We ran HSE06, on the structure from r2SCAN, of the electrons alone, at long wavelengths on holmium scandium oxide (No. 62) and found that its HSE06 birefringence is 0.049 and its HSE06 refractive index is 2.020.